Task: estimate the HSE06 on r²SCAN+rVV10 geometries result for the 180° domain wall on (11-20) in wurtzite Ga0.567Sc0.433N (the armchair inversion boundary, one random arrangement of 240 sites) (remark: not checked against measurements).
Answer: domain wall energy per unit area 200 mJ/m² and average activation energy per unit wall area for moving a flat domain wall by one step 141 mJ/m²

Task: estimate the HSE06+D3(BJ)//r²SCAN+rVV10 result for a 2-atom Sb cluster on monolayer MoS2 (lowest form found, unreacted with the surface) (remark: the same calculation in r2SCAN+rVV10 missed its lab check).
Answer: Eb/n relative to isolated adatoms (positive = attractive) 1.26 eV, reaction energy for cluster(N) → cluster(N−1) + isolated adatom, all adsorbed 2.53 eV and cohesive energy per atom of the adsorbed cluster, including its bonding to the surface, vs. free atoms (positive = bound) 1.75 eV

Q: What does LAK on r²SCAN geometries give for an In atom (bonded to 6 O at 2.07 to 2.36 Å) in amorphous In-Ga-Zn oxide (In:Ga:Zn = 2:1:3) (defect-free, quenched sample 1) (remark: such values missed their lab check, which had only other elements; a learned potential made the glass)?
A: The ¹¹⁵In quadrupolar coupling constant C_Q is -220 MHz.

Q: What does r²SCAN on r²SCAN+rVV10 geometries give for a C atom (bonded to 3 H and N; one of 6 alike) of intact adsorbed SiH(NMe2)3 on amorphous Al2O3 with 7.2 F per nm² (coverage 0.90 per nm²) (remark: one small patch, and a learned potential made the glass; the surface is metastable, as it has a lower form)?
A: The ground-state q_Bader(C) is 0.41 e, the final-state Bader charge of C, including the core-hole charge is -0.74 e, the adsorbate's uptake of Bader electrons in response to core ionisation (overstates the charge transfer) is 0.07 and the spread of initial-state C 1s binding-energy shifts over like sites (maximum minus minimum) is 0.49 eV.

Task: estimate the LAK on r²SCAN geometries result for a Zn atom (neighbours O at 1.96, 1.97, 2.02 and 2.11 Å; nearest metal Zn at 2.99 Å; 4.05 Å from the defect) at an O vacancy (charge +1; the missing O was bonded to 1 In, 1 Ga and 1 Zn; nearest metals In at 1.8 Å, Zn at 2.0 Å, Ga at 2.8 Å, In at 3.6 Å and Zn at 4.0 Å) in low-density a-InGaZnO4 model with ρ = 4.75 g·cm⁻³ (remark: not checked against measurements; a learned potential made the glass; the isotropic part lacks core polarization; this form is never the stable one in HSE06).
Answer: ⁶⁷Zn Fermi contact coupling constant -6.3 MHz, principal ⁶⁷Zn hyperfine coupling constant of smallest magnitude -6.1 MHz, ⁶⁷Zn hyperfine coupling Ayy (intermediate-magnitude principal value) -6.3 MHz and ⁶⁷Zn hyperfine principal value (largest in magnitude) -6.6 MHz

Task: estimate the ωB97M-V/SMD//B3LYP-D4 result for HF attack on GeF3-H with Ge–H cleavage in water (3 additional explicit waters, etchant concentration 1 mol/L, associative mechanism, alternative to the lowest-energy path located) (remark: this method missed its lab check; rough, as a constrained structure stands in for a saddle; ωB97M-V's barriers for Ge and SiGe are far above those from measured etch rates).
Answer: Gibbs energy of activation at 25 °C taken as the largest increase from the reactants or any preceding minimum 91.0 kJ mol⁻¹

Q: What does PBEsol ΔSCF on r²SCAN geometries give for a substitutional Ge impurity at the Si site next to an O self-interstitial in alpha-quartz SiO2 (charge 0, atom: O with 1 O at 1.48 Å and 1 Si at 1.66 Å, part of the defect) (remark: such values missed their lab check; less sure, as charge may have moved towards the hole)?
A: The O 1s XPS chemical shift relative to the defect-free host is 0.83 eV.

Q: What does DFT-PBEsol give for Rh (space group Fm-3m, No. 225) (isotropic in-plane tensile strain, (110) orientation, out-of-plane lattice spacing optimized)?
A: The mean in-plane true stress σ∥ (biaxial ε = 0.8%) is 4.81 GPa, the mean in-plane true stress σ∥ (biaxial ε = 2%) is 11.4 GPa, the mean in-plane true stress σ∥ (biaxial ε = 4%) is 20.6 GPa, the mean in-plane true stress σ∥ (biaxial ε = 6%) is 27.7 GPa and the mean in-plane true stress σ∥ (biaxial ε = 8%) is 33.0 GPa.

Q: What does DD-r²SCAN give for a substitutional Ge impurity at the N site in wurtzite AlN (total spin moment of 1 μB in the 0 charge state and 0 μB in the -1 charge state)?
A: The mass-weighted atomic displacement between the relaxed 0 and -1 charge states is 1.57 amu^½ Å and the maximum atomic displacement between charge states 0 and -1 is 0.13 Å.

Task: estimate the r²SCAN+rVV10 result for the reaction N-H* + Mo(NtBu)2(NMe2)2 → N-Mo(NtBu)2(NMe2)* + HNMe2 (Mo(NtBu)2(NMe2)2 = bis(tert-butylimido)bis(dimethylamido)molybdenum) at a full inhibitor layer of acetic acid (bound by AcOH + NH2* → C2H3O2* + NH3; 4.3 per nm²), less one molecule per cell, on a-Si3N4 with 4.3 NH2/nm² and 4.3 NH/nm² (simulation cell cross-section 1.16 nm²) (remark: an unconfirmed saddle; one patch of a glass that a learned potential made; the slab has a lower form).
Answer: shorter active H-N distance in the transition state 1.04 Å, d_long(H-N) of the reacting pairs at the TS 2.08 Å, shorter active Mo-N distance in the transition state 2.15 Å and d_long(Mo-N) of the reacting pairs at the TS 3.01 Å

Task: estimate the transition-state theory on optB88-vdW//r²SCAN+rVV10 result for the reaction [C6H5N]H* + Hf(NEtMe)4 → [C6H5N]Hf(NEtMe)3* + HNEtMe (Hf(NEtMe)4 = tetrakis(ethylmethylamido)hafnium) at a full inhibitor layer of aniline (bound by aniline + OH* → C6H6N* + H2O; 4.2 per nm²) on a-HfO2 with an OH site density of 6.7 sites/nm² (in-plane cell area 1.19 nm², pressure of the gas 10 Pa) (remark: not checked against measurements; a higher saddle may lie on the way; an unconfirmed saddle; crowded by its periodic images; one patch of a glass that a learned potential made; with estimated vibrations).
Answer: log10 of the net rate per site in s⁻¹ at 150 °C, ignoring competing reactions -23.4, log10 of the net rate per site in s⁻¹ at 250 °C, ignoring competing reactions -20.3 and log10 of the net rate per site in s⁻¹ at 350 °C, ignoring competing reactions -18.1

Q: What does r²SCAN + Landauer transport give for Mo at the (10-13)[1-210] symmetric tilt grain boundary in hcp Ru (substituting for Ru, 4.5 solute atoms per nm²) (remark: this method missed its lab check on pure metals' clean boundaries; may not be converged)?
A: The RA_doped − RA_clean is 0.079 fΩ m², the specific resistance is 0.398 fΩ m², the electron reflection coefficient R (mean) is 41.1 % and the specific Landauer conductance (per unit area) is 1.034 ×10¹⁵ S/m².